DFT results

| Formula | Symmetry | Case | Method | Remark | Result |
|---|---|---|---|---|---|
| Co15Ni2Sn | No. 123 | - | r2SCAN | the magnetic order is undecided | magnetization M 1.5 μB per atom |
| LiCu7Mo3O16(ClO4) | No. 6 | - | r²SCANh | - | atomic volume 13 Å^3/atom |
| (NH4)4Rb4NaCd6InF24 | P-1 | - | r²SCAN+rVV10 | - | formation energy -2.0 eV per atom |
| HgZn3Te4 | Pmn21 | - | DD-RSH-CAM with spin-orbit coupling | - | calculated band gap 1.8 eV |
| CsLiUSe3 | No. 63 | - | r²SCAN+rVV10 | - | formation energy -1.6 eV per atom |
| HgCd3Te4 | No. 121 | - | the study of doping limits (r²SCAN+rVV10, against HSE06's band edges) | - | n-type pinning energy below the CBM -0.10 eV; p-type Fermi-level pinning energy above the valence-band maximum -0.22 eV |
| Ca2La2MgC9 | No. 224 | - | r2SCAN | - | mass per unit volume 4.00 g/cc; E_hull (compound itself excluded from the hull) 39 meV/atom; cohesive energy (E_coh) 6.09 eV per atom |
| LaSiAsO6 | P312 | - | r2SCAN | - | magnetization M 0.0 μB per atom |
| Li2Te·2H2O | No. 65 | - | r²SCAN+rVV10 | - | mass per unit volume 2.60 g/cc; E_hull (compound itself excluded from the hull) -3 meV/atom; cohesive energy (E_coh) 3.44 eV per atom |
| BiP9 | P21/m | - | the study of doping limits (r²SCAN+rVV10, against HSE06's band edges) | - | n-type pinning energy below the CBM 0.10 eV |
| (11-20) PaNi5 surface | No. 191 | - | r2SCAN | - | work function 4.3 eV |
| AgIrO3 | No. 201 | - | r2SCAN | - | formation energy -0.6 eV per atom |
| MgSc6C2O6 | No. 225 | - | r2SCAN | - | formation energy -2.8 eV per atom |
| CsIr4GaAl2Ge | No. 129 | - | r²SCAN+rVV10 | - | formation energy -0.6 eV per atom |
| Co2(SeO3)(TeO3) | R-3 | - | r²SCAN+U+rVV10 | - | mass per unit volume 5.07 g/cc |
| VO(AsO4) | Pnma | (100) surface | r²SCAN+rVV10 | - | surface energy 0.7 J/m2 |
| LiCu3Zr2O6 | No. 193 | - | r2SCAN | - | formation energy -2.3 eV per atom |
| Y2Ti(AsF6)4F6 | No. 12 | - | r2SCAN | - | magnetization M 0.0 μB per atom |
| Pt7Te13 | P3 | (0001) surface | RPBE | - | E_ads(H) from RPBE 0.00 eV |
| Ba11Ir4O24 | No. 88 | - | r2SCAN | the magnetic order is undecided | magnetization M 0.1 μB per atom |
| Lu2ScAlO6 | No. 14 | - | r²SCAN0 | - | magnetization M 0.0 μB per atom |
| thallium metavanadate (TlVO3) | No. 62 | - | r²SCAN+U+rVV10 | - | formation energy -1.9 eV per atom |
| Ti2Fe3Sb | No. 164 | - | PBEsol | - | formation energy -0.4 eV per atom |
| (010) monoclinic cobalt monogermanide surface | - | spin-restricted | RPBE | - | surface energy 1.4 J/m2 |
| alpha-alumina | - | - | derived from r²SCAN, and from the RPA on the lowest face (on RPBE's orbitals, with r²SCAN's relaxation) | - | RPA Griffith toughness 1.26 MPa √m |
| Zr2Ge2SbTe | No. 51 | - | r2SCAN | - | shear modulus G 57 GPa; Young's modulus 143 GPa |
| Al3VO6 | No. 146 | - | r²SCAN+U | - | magnetization M 0.0 μB per atom |
| Cs3InI4 | No. 229 | against: Si | G₀W₀@r²SCAN | - | bandgap calculated with G0W0 4.31 eV |
| U2GeSe | C2/c | - | r²SCAN+D4 | - | bulk elastic modulus 72 GPa |
| La3B3N | C2/m | - | r2SCAN | the magnetic order is undecided | largest atom-resolved magnetic moment 0.06 Bohr magnetons; magnetization 0.04 T; abs((N_↑ − N_↓)/(N_↑ + N_↓)) at E_F 30 % |
| FeGa(AsO4)2 | No. 154 | neutral oxygen vacancy (V_O) | r²SCAN+U | - | change in net magnetic moment per vacancy 0.00 Bohr magnetons |
| YPtAs | P63/mmc | (10-13) surface | r2SCAN | - | surface energy 1.2 J/m2 |